[DD-RSH-CAM] TiSn7O16 in Immm, orthorhombic, interstitial tin (Sn_i) (remark: further charges may be stable): transition level above valence band (+4/+3) = 2.84 eV, transition level below conduction band (+4/+3) = 1.73 eV, transition level above valence band (+1/0) = 4.56 eV, transition level below conduction band (+1/0) = 0.02 eV
[r2SCAN+U] double perovskite La2CoPtO6: volume = 12.6 Å³ per atom
[r2SCAN] monoclinic zirconia, vacancy–yttrium defect pair (V_O–Y_Zr) (remark: at or just beyond a band edge in HSE06): transition level above valence band (-1/-2) = 4.41 eV
[r2SCAN+rVV10] TlSbTe2 in R-3m, (10-11) surface, ending in half a plane of Sb over Te, from the bulk band edges: electron affinity = 4.10 eV
[r2SCAN+rVV10 with HSE06 band edges] titanium disulfide in R-3m, rhombohedral: p type limit above valence band = 0.13 eV, n type limit below conduction band = -0.45 eV
[r2SCAN with HSE06 band edges] indium antimonate in P2_1/c, monoclinic, interstitial oxygen (O_i) (remark: further charges may be stable): zero phonon line (electron capture at charge +1) = 1.78 eV, relaxation energy (electron capture at charge +1) = 1.53 eV
[r2SCAN] (001) Ba3Ge5 surface in Cmcm, orthorhombic, outermost layer 2 Ba, subsurface Ge: work function = 2.30 eV
[HSE06] (20-1) Ca2CuF8 surface in C2/m, monoclinic, outermost layer F, subsurface F and Ca, from the bulk band edges (remark: The electron affinity lies outside the usual range, so it may be wrong): ionization energy = 10.40 eV
[r2SCAN] ordered Hf0.25Zr0.75N in R-3m, rhombohedral: formation energy = -1.93 eV per atom
[r2SCAN+rVV10 with HSE06 band edges] BiSiTe3 in P-31m, trigonal, fluorine at the tellurium position (F_Te), in the growth that favours it most (remark: further charges may be stable): formation energy with Fermi level in mid gap = 1.34 eV
[HSE06] Ag2Ta4O11 in R-3c, interstitial O: transition level above valence band (+2/+1) = 0.44 eV, transition level below conduction band (+2/+1) = 3.68 eV, transition level above valence band (+1/0) = 1.12 eV, transition level below conduction band (+1/0) = 3.01 eV, transition level above valence band (0/-2) = 1.63 eV, transition level below conduction band (0/-2) = 2.50 eV
[r2SCAN] PdSn in Pnma, (001) surface, ending in Sn over Pd: tensile surface stress averaged over directions = -0.3 N/m
[DD-RSH-CAM] BiPO4 in P21/m, interstitial O: transition level above valence band (+1/0) = 1.83 eV, transition level below conduction band (+1/0) = 4.74 eV, transition level above valence band (0/-2) = 3.47 eV, transition level below conduction band (0/-2) = 3.09 eV
[r2SCAN+U] Zn2Ni11O13 in Immm, (011) surface, ending in half a plane of Ni over O, Ni, O, Zn, O, Ni, O, Ni, O, Ni, O and Ni: surface energy = 1.31 J/m²
[r2SCAN] cobalt monoboride in Pnma, orthorhombic, neutral missing boron atom (V_B), B-rich: formation energy = 1.65 eV
[HSE06] zinc blende ZnS, hydrogen in an interstitial position (H_i) (remark: shallow levels aren't counted): highest stable charge = 1 e, lowest stable charge = -1 e